* ordered NbAs₀.₅P₀.₅ [Cm]: r2SCAN (remark: doubtful: it includes the strain energy of another functional's geometry) formation energy -0.95 eV/atom
* Nb2W2S5TeSe2 [Pm]: r²SCAN+D3(BJ) density of states within about 0.4 eV of the Fermi level 0.316 states/eV per atom
* GdZr₂F₁₁ [Ibam]: PBE+U formation energy -4.21 eV/atom
* Sc₂Bi₂As₃Br₃ [C2/m]: PBE+D3(BJ) density 5.931 g/cm³, mean distance to the nearest neighbour 2.735 Å, lattice constant a 19.00 Å, lattice constant b 3.905 Å, lattice constant c 7.358 Å, β of the conventional cell 93.97 °